First-principles data

When Pt$_2$BC$_2$ (No. 139) is calculated with PBE, the formation energy is 0.9 eV per atom. When TiCrCuS$_4$ (No. 46) is calculated with PBE (remark: doubtful: it includes the strain energy of another functional's geometry), the formation energy is -0.9 eV per atom. We ran PBEsol on scandium niobate (No. 14) and found that its formation energy is -3.0 eV per atom. When SnSiO$_4$ (No. 4) is calculated with TPSS (remark: doubtful: it includes the strain energy of another functional's geometry), the formation energy is -2.1 eV per atom. We ran PBE+D3(BJ) on AlGaP$_2$ (No. 160) and found that its formation energy is -0.5 eV per atom. We ran LDA on MgZnTe2 (P-4m2) and found that its formation energy is -0.5 eV per atom. We ran rev-vdW-DF2 on a two-dimensional (2D) nanosheet of Pt$_3$SSe$_2$Te$_3$ and found that its formation energy is -0.3 eV per atom. When germanium dioxide (No. 46) is calculated with PBEsol, the formation energy is -1.7 eV per atom. As measured, GeO2 (phase not stated) has a formation enthalpy of -580 kJ/mol, or -2.004 eV/atom (298 K).